Calculated properties

KSmS2 (space group R-3m); r²SCAN+rVV10; distance to the next valence band 0.00 eV
C11H9NO4 (space group P-1); r²SCAN+rVV10; distance to the next valence band 0.26 eV
C15H15NO3 (space group P21); r²SCAN+rVV10; distance to the next valence band 0.00 eV
K2CaMgSb2 (space group P-4m2); r²SCAN+rVV10; distance to the next valence band 0.00 eV
SrAl2S4 (space group Cccm); r²SCAN; distance to the next valence band 0.00 eV
monoclinic SrBiO3; r²SCAN; distance to the next valence band 0.00 eV
BiAlO3 (space group R-3c); r²SCAN; distance to the next valence band 0.18 eV
C18H15NO4 (space group P-1); r²SCAN+rVV10; distance to the next valence band 0.09 eV
Li5TcO6 (space group C2/m); r²SCAN; distance to the next valence band 0.03 eV
YCu3S3 (space group P-31m); r²SCAN; distance to the next valence band 0.00 eV
YMgInS4 (space group Imma); r²SCAN; distance to the next valence band 0.00 eV
CsRb2Ga9 (space group I-4m2); r²SCAN; distance to the next valence band 0.43 eV
Pt(PO4)(OH) (space group P-1); r²SCAN; distance to the next valence band 0.10 eV
Sr2PtHfO6 (space group P21/c); r²SCAN; distance to the next valence band 0.00 eV
CuNO3 (space group R-3c); r²SCAN; distance to the next valence band 0.00 eV
KPaV2O8 (space group P-3m1); r²SCAN; distance to the next valence band 0.00 eV